Computed values

## SiH2(OH)-H (solvent: water), before any attack on the bond shown by the dash
ωB97M-V/SMD//B3LYP-D4 results
Wiberg bond order (WBO) of the silicon–hydrogen bond to the leaving group: 0.91
IAO-derived charge of the silicon center: 1.05 e
net atomic charge of the leaving H from IAO population analysis: -0.19 e
highest occupied molecular orbital (HOMO) energy: -11.033 eV
energy of the lowest unoccupied molecular orbital (which may be diffuse): 0.998 eV

## the first intermediate in the aqueous cleavage of the Si-H bond of Si(SiH3)2(OH)-H (a cluster model of silicon) by OH⁻ with N(CH3)4⁺, 3 further explicit waters, etchant at 1 mol/L, its parts already together, associative path; at this point: adduct
ωB97M-V/SMD//B3LYP-D4 results
Wiberg bond order (WBO) of the silicon–hydrogen bond to the leaving group: 0.88
IAO-derived charge of the silicon center: 0.74 e
net atomic charge of the leaving H from IAO population analysis: -0.18 e

## the intermediate in the aqueous cleavage of the Si-H bond of Si(SiH3)3-H (a cluster model of silicon) by HF2⁻, no further explicit waters, etchant at 1 mol/L, associative path; at this point: adduct
ωB97M-V/SMD//B3LYP-D4 results
Wiberg bond order (WBO) of the silicon–hydrogen bond to the leaving group: 0.48
IAO-derived charge of the silicon center: 0.41 e
net atomic charge of the leaving H from IAO population analysis: -0.32 e
Wiberg bond index (WBI) for the new Si-F bond: 0.38

## intermediate in the aqueous oxidation of the Si-H bond of Si(SiH3)2F-H (a cluster model of silicon) by ClO⁻, 3 further explicit waters, etchant at 1 mol/L, multistep oxidation; at this point: adduct
ωB97M-V/SMD//B3LYP-D4 results
Wiberg bond order (WBO) of the silicon–hydrogen bond to the leaving group: 0.90
IAO-derived charge of the silicon center: 0.75 e
net atomic charge of the leaving H from IAO population analysis: -0.17 e
Wiberg bond index (WBI) for the new Si-O bond: 0.39